When a C atom (bonded to 3 H and C) of intact adsorbed EtCOOH on pristine monoclinic HfO2(-111) (areal coverage of 0.76 per square nanometer) is calculated with r2SCAN ΔSCF on r2SCAN+rVV10 geometries (remark: not checked against measurements; at best metastable, as a reacted form is lower; a bond of the surface opens), the C 1s XPS binding-energy shift relative to C bonded to 3 H and C in propionic acid vapor is -1.10 eV, the initial-state part of the C 1s shift (relative to C bonded to 3 H and C in gaseous EtCOOH) is 0.02 eV and the final-state (screening) part of the C 1s shift (relative to C bonded to 3 H and C in gaseous EtCOOH) is -1.12 eV.
We ran HSE06 ΔSCF on r2SCAN+rVV10 geometries on a C atom (in C7H8OSi; bonded to 3 H and O) of the adsorbed product of the step O-H* + O-SiPh(OMe)2* → (O)2SiPh(OMe)* + MeOH (earlier: SiPh(OMe)3 binds at O-H and loses OMe as MeOH) on amorphous SiO2 with 4.1 OH per nm² (coverage 0.69 per nm²) (remark: not checked against measurements; one small patch, and a learned potential made the glass; the surface is metastable, as it has a lower form; the product may have lower forms) and found that its ΔBE(C 1s) referenced to C with 3 H neighbors and one O neighbor in gaseous SiPh(OMe)3 is 0.19 eV.